DFT results

amorphous SiBCN with 8 at.% H (Si28B24N54C8H10 model), one CO molecule, static, min.-energy site, 1 cell, d(center–nearest atom) = 2.71 Å in pristine glass, min. contact d(C···H) = 2.39 Å | r²SCAN+rVV10 (remark: the glass is a bond-switching model; for the intact gas, which may also react with the glass) | Bader charge q_mol of the molecule: -0.05 e | bond length r of the molecule: 1.141 Å | maximum atomic displacement of the glass: 0.06 Å | glass strain energy: 0.01 eV
Mo(CH2CHCHCH2)2(ads) → Mo(CH2CHCHCH2)(CH2CHCCH2)(ads) + H(ads) on the Mo(110) surface | harmonic transition-state theory on r²SCAN+rVV10//rev-vdW-DF2 (remark: the same calculation in rev-vdW-DF2 missed its lab check on barriers; the barrier may be far too high, as the path may not begin at the reactant's lowest pose) | decadic logarithm of the forward rate coefficient in s⁻¹ at 200 °C: 3.5 | decadic logarithm of the forward rate coefficient in s⁻¹ at 300 °C: 5.2 | decadic logarithm of the forward rate coefficient in s⁻¹ at 400 °C: 6.4 | log10 of the reverse rate constant in s⁻¹ at 300 °C, per site at unit coverages: 1.1